MgAl$_2$GeN$_4$ [Pmn2$_1$, #31] by HSE06 => net magnetic moment 0.0 μB per atom
SrAuGa [Imm2, #44] by r2SCAN => net magnetic moment 0.0 μB per atom
BiInS [C2/m, #12] by vdW-DF3-opt2 => net magnetic moment 0.0 μB per atom
BaTi$_5$O$_{11}$ [P2$_1$/c, #14] by r2SCAN+U => net magnetic moment 0.0 μB per atom
TiMnSb [P4/nmm, #129] by r2SCAN => net magnetic moment 0.0 μB per atom
RbCaH$_3$ [Pm$\bar{3}$m, #221] by r2SCAN => net magnetic moment 0.0 μB per atom
Zr$_5$Te$_4$ [I4/m, #87] by r2SCAN => net magnetic moment 0.0 μB per atom
AgZn$_2$Al [R$\bar{3}$m, #166] by r2SCAN => net magnetic moment 0.0 μB per atom